When the neutral Te_Pb defect in a sheet of PbSiCTe (36-atom cell, from the pure elements) is calculated with PBEsol (remark: doubtful), the defect formation energy is -0.05 eV.
When the (112̄0) HgCdSSe surface in R3m (8.4 Å film) is calculated with LDA, the surface energy is 0.37 J/m2.
When LiTa2S4 in P-3m1 is calculated with optB88-vdW, the density of states within about 0.2 eV of the Fermi level is 0.389 states/eV per atom.
We ran HSE06 on a (110) film of CaTe (about 9 Å thick, with Zn for the outermost Ca) (remark: doubtful: the step to a band edge, which was taken from another method's bands, may not hold here) and found that its electron affinity is 5.23 eV.
We ran vdW-DF-cx on the (0 0 1) Al₄GeO₈ surface in C2/m (22.7 Å film) and found that its calculated band gap is 1.98 eV.
When the (100) surface of α-ThSi2-type LaSi2 in I41/amd (6.5 Å film) is calculated with LDA (remark: doubtful: it includes the strain energy of another functional's geometry), the surface energy is 1.20 J/m2.
When a neutral Se vacancy (next to 2 Bi and 4 Sb) in a sheet of BiSb3Se2Te4 (20-atom cell) is calculated with PBE0@PBE, the calculated gap between filled and empty levels is 1.004 eV.
We ran LDA on a (001)-oriented slab of tin(IV) oxide (SnO₂) (about 8 Å thick) and found that its calculated band gap is 0.51 eV.
When Ga substituting for Sn in TiSnTe4 in P3m1 (1 in 4) is calculated with rev-vdW-DF2, the density of states within about 0.4 eV of the Fermi level is 0.575 states/eV per atom.
When the neutral V_O defect (site 3 of 3) in GeSi₃O₈ in Cmmm (24-atom cell, from the pure elements) is calculated with SevenNet-0 (machine-learned potential), the defect formation energy is 6.86 eV.
When O substituting for Cl in BeCl2 in C2/c (1 in 20) is calculated with r2SCAN+D3(BJ), the lattice constant a is 7.253 Å, the lattice constant b is 9.790 Å, the lattice constant c is 5.116 Å, the mean distance from the doped site to its 2 nearest neighbours is 1.596 Å and the change in volume per atom is -1.029 %.
We ran PBEsol on the (101̄0) InScN₂ surface in R3̄m (4.7 Å film) and found that its surface energy is 2.47 J/m2.